cubic La2ScAlO6 [#225]; PBE; computed Eg^dir: 3.198 eV
antifluorite lithium telluride; HSE06@PBE; computed Eg^dir: 3.902 eV
rhombohedral Li2SbNbO6 [#148]; PBE; computed Eg^dir: 2.661 eV
Ge7Si [P3m1]; r²SCAN; computed Eg^dir: 0.383 eV